First-principles data

CCSD(T)//ωB97X-D3(BJ) run on S₂⁺ formation from gas-phase S₃ (e⁻ + S₃ → S₂⁺ + S + 2e⁻), parent molecule: trisulfur (remark: not checked against measurements; spin-contaminated) finished: thermodynamic threshold energy at 0 K = 11.80 eV
B2GP-PLYP-D3(BJ)//ωB97X-D3(BJ) run on gas-phase dissociative ionization e⁻ + AlMeI2 → AlMeI⁺ + I + 2 e⁻ (remark: not checked against measurements) finished: thermodynamic threshold energy at 0 K = 10.17 eV
B2GP-PLYP-D3(BJ)//ωB97X-D3(BJ) run on the gas-phase dissociative ionization e⁻ + RuCl2(CO) → RuCl(CO)⁺ + Cl + 2 e⁻ (remark: not checked against measurements) finished: thermodynamic threshold energy at 0 K = 11.95 eV
ωB97M-V//ωB97X-D3(BJ) run on gas-phase ion-pair process e⁻ + IrH(PF₃)₄ → IrH(PF₃)₃⁺ + PF₃⁻ + e⁻ (remark: not checked against measurements) finished: thermodynamic threshold energy at 0 K = 10.47 eV